Computed values

When NaBiS2 [I4_1/amd, No. 141] (+3% biaxial strain in (001), no Poisson relaxation) is calculated with rVV10, the hole effective mass (harmonic mean over directions) is 0.202 m₀.